Simulation summary

LaFe2Ge2 [I4/mmm]; r2SCAN; site-resolved magnetic moment (Fe): 2.86 μB; site-resolved magnetic moment (Ge): -0.06 μB